DFT results

We ran r²SCAN on Sb substituting for Si at the metastable form of the coincidence interface of Si-terminated NiSi2(111) with O-terminated α-quartz SiO2(0001) (one solute atom per 0.88 nm², matched at 7:4 surface cells, rotated by 19.1°, SiO2 strained by 2.4% and 2.4%) (remark: not checked against measurements; an idealized interface, with no sites tried inside the SiO2; the partner has distorted; the clean interface may be only metastable; the fracture surfaces are metastable; the conductor would break within itself first; the bare oxygen-rich face may have a lower form) and found that its E$_{seg}$^FS, substitutional solute from bulk NiSi$_2$ to the NiSi$_2$ fracture surface (negative = bound) is -3.19 eV.